First-principles data

Within PBEsol, the band of the O-H stretch of weakly hydrogen-bonded OH bonded to Si (2 modes per cell) at the reacting site after the step O-H* + SiMe3(NMe2) → O-SiMe3* + HNMe2 on SiO2(101) (α-cristobalite, 4.9 single silanols/nm²) (A_cell = 1.6 nm²) (remark: not checked against measurements; the product may have lower forms; rough, from few k-points) is found to have an in-plane IR intensity per cell (x + y) of 750 km/mol.